Simulation summary

formula  space group  system  theory  remark  result
Ge5Si5C2  P3m1  neutral Si vacancy (next to 4 Si), 36-atom cell  PBEsol  -  calculated gap between filled and empty levels 0.000 eV
BiScSr₂O₆  P2₁/c  Ca_Sc, 1/4 substitution  DD-RSH-CAM  -  calculated gap between filled and empty levels 0.000 eV; net spin moment of the cell 1 μB; largest spin moment on one atom 0.166 μB
SnPb₂Se₂Te  P3̄m1  Bi_Te, 1/4 substitution  LDA  -  calculated gap between filled and empty levels 0.000 eV
In4Ga3As6Sb  R3m  neutral In vacancy (site 4 of 4), 42-atom cell  r²SCAN  -  calculated gap between filled and empty levels 0.000 eV
In₂ZnS₂Se₂  P1  Ni_Zn, 1/5 substitution  PBEsol  -  calculated gap between filled and empty levels 0.150 eV
CaSeO₄  Cmce  N_O (site 1 of 3), 1/16 substitution  optB88-vdW  -  calculated gap between filled and empty levels 0.705 eV
Ga4AlSb5  Cm  neutral Ga vacancy (site 2 of 4), 30-atom cell  PBE0  doubtful: a hybrid seldom loses a moment, so this one has probably kept a false state from its start  calculated gap between filled and empty levels 0.000 eV; net spin moment of the cell 0.000 μB; largest spin moment on one atom 0.000 μB
VSe₂  -  freestanding sheet  LDA  doubtful: the moment doesn't fit the electron count, so bands are partly filled on this k-mesh  calculated gap between filled and empty levels 0.000 eV
ordered Ge₀.₁₂₅Si₀.₈₇₅  Pmn2₁  neutral Va_Ge, supercell size: 32 atoms  r²SCAN  -  calculated gap between filled and empty levels 0.000 eV
Cd₂Rb₂OSe₂  C2/m  P_Se, 1/8 substitution  DD-RSH-CAM  -  calculated gap between filled and empty levels 1.530 eV; net spin moment of the cell 1 μB; largest spin moment on one atom 0.469 μB
ordered InAs₀.₅Sb₀.₅  Pm  -  PBEsol  -  calculated gap between filled and empty levels 0.000 eV
In₄N₃P  Pm  C_N (site 2 of 3), 1/12 substitution  BEEF-vdW  -  calculated gap between filled and empty levels 0.000 eV
SiBi4Se7  P-3m1  Te substituting for Bi (site 1 of 2), 1 in 12  rVV10  -  calculated gap between filled and empty levels 0.000 eV
In7AsSb6  I-4m2  neutral In vacancy (site 2 of 4), 28-atom cell  HSE06  -  calculated gap between filled and empty levels 0.000 eV
In3Se2S  P3m1  P substituting for Se (site 1 of 4), 1 in 12  LDA  -  calculated gap between filled and empty levels 0.000 eV
β′-MoO₃  -  Lu_Mo (site 1 of 2), 1/8 substitution  RS-DDH  -  calculated gap between filled and empty levels 1.897 eV; net spin moment of the cell 3 μB; largest spin moment on one atom 0.855 μB
RuCaO₄  I4₁  neutral Va_O, supercell size: 24 atoms  PBEsol  -  calculated gap between filled and empty levels 0.132 eV
ordered HgS₀.₂₅Se₀.₂₅Te₀.₅  I4̄2m  neutral Va_Te, supercell size: 32 atoms  r²SCAN+D3(BJ)  -  calculated gap between filled and empty levels 0.099 eV
ordered InP₀.₆As₀.₄  C2  Pb_In (site 3 of 3), 1/20 substitution  PBEsol  -  calculated gap between filled and empty levels 0.000 eV
ordered Mg₀.₂₅Cd₀.₇₅Se₀.₅Te₀.₅  Cmm2  Bi_Te, 1/8 substitution  DD-r²SCANH  -  calculated gap between filled and empty levels 1.034 eV; net spin moment of the cell 1 μB; largest spin moment on one atom 0.299 μB
monoclinic ZnAs₂  -  Pb_Zn (site 2 of 2), 1/8 substitution  PBEsol  -  calculated gap between filled and empty levels 0.000 eV
Ag₂GeSeTe₂  Cm  Bi_Te, 1/12 substitution  HSE06  -  calculated gap between filled and empty levels 0.000 eV
Mo₂TlO₂Cl₇  P1̄  neutral Tl_Mo (5-fold site), supercell size: 24 atoms  r²SCAN  -  calculated gap between filled and empty levels 0.081 eV
AgFeKF₆  C2  neutral Va_F (site 1 of 3), supercell size: 27 atoms  r²SCAN+rVV10  -  calculated gap between filled and empty levels 0.178 eV
wurtz-stannite HgCu₂SiSe₄  -  Mo_Cu, 1/8 substitution  r²SCAN+D3(BJ)  -  calculated gap between filled and empty levels 0.000 eV
ordered HgS₀.₅Te₀.₅  I4̄2d  -  HSE03  -  calculated gap between filled and empty levels 0.017 eV
Bi3GaO6  P21/c  N substituting for O (site 2 of 3), 1 in 24  HSE06  -  calculated gap between filled and empty levels 1.473 eV; net spin moment of the cell 1 μB; largest spin moment on one atom 0.415 μB
SnBiAgS₄  Imma  Al_Sn, 1/4 substitution  HSE06  doubtful: the run may have ended in a false, metastable or unconverged electronic or spin state  calculated gap between filled and empty levels 0.000 eV
Al₅In₂Sb₇  I4̄m2  neutral Sb_In, supercell size: 28 atoms  PBEsol  -  calculated gap between filled and empty levels 0.125 eV
FeCsF₄  Pbcm  Co_Fe, 25% Co doping  HSE06  not the ground state  calculated gap between filled and empty levels 3.346 eV; net spin moment of the cell 19 μB; largest spin moment on one atom 4.246 μB
Cs3Au2I  P4/mmm  Zn substituting for Au, 25% Zn  DD-RSH-CAM  -  calculated gap between filled and empty levels 0.000 eV
alpha-Mn₂O₃  Ia3̄  -  LDA  -  calculated gap between filled and empty levels 0.000 eV